Calculated properties

Crystal & Symmetry & System & Functional & Mean distance to the nearest neighbour [Å] & Distance between the film's outermost nuclei [Å] & Shortest distance between two atoms [Å] \\
\hline
Sr2TiSnO6 & I4/m & (100) surface, 11.3 Å film & PBE & 2.059 & 10.76 & 1.759 \\